First-principles data

According to r2SCAN+SOC, a (112̄0)-oriented Ru₃V₂Ge₂ surface [R3m, No. 160] (10.4 Å thick layer) has a WF of 4.5 eV.
According to DFT (PBEsol), a (100)-oriented NbZr₄N₄ surface [I4/m, No. 87] (14.1 Å thick layer) has a WF of 2.6 eV.